First-principles data

crystal  system  theory  remark  E_removal (neutral SiF3 to infinite separation, unrelaxed) [eV]
initially clean Si(100)-p(2×2) (asymmetric dimers) with 16.9 F/nm² added  recoil ejection of SiF3 from the surface, surface-normal impulse toward the vacuum on all of SiF3, linked to the slab by 1 Si–Si bond, its Si located 0.67 Å below the uppermost atom, 1.18 nm² cell at 0 K  r2SCAN meta-GGA  this method missed its lab check on differences between elements' cohesive energies  2.94